{"formula": "the aqueous cleavage of the Sn-O bond of Sn(OH)-OSnOH (a cluster model of SnO) by water", "case": "3 further explicit waters, in pure water, hydrolysis", "xc": "r²SCAN-D4/SMD//B3LYP-D4", "remark": "this method missed its lab check; the change with temperature is unreliable; rough, as its top isn't a saddle; the metal has fewer neighbors than in many solids, so may react far more easily than its film; the metal may hold too few waters; ωB97M-V's barriers on metals are below measured ones; forms with a further bridge, which can be much lower, were left out", "log10 of the Eyring rate per bond in s⁻¹ (80 °C, in pure water)": 9.4, "log10 of the Eyring rate per bond in s⁻¹ (160 °C, in pure water)": 10.2}
{"formula": "OH⁻ attack on a Ga(OH)2(H2O)-AsH2 cluster representing GaAs with Ga–As bond rupture in aqueous medium", "case": "no extra explicit waters, [etchant] = 1 mol/L, by hydrolysis", "xc": "DLPNO-CCSD(T)/CBS//B3LYP-D4 plus ωB97M-V/SMD solvation", "remark": "this method missed its lab check; the metal has fewer neighbors than in many solids, so may react far more easily than its film; the metal may hold too few waters; with so few waters the barrier may be far off; ωB97M-V's barriers on metals are below measured ones", "log10 of the Eyring rate per bond in s⁻¹ (25 °C, 1 mol/L of etchant)": -4.7}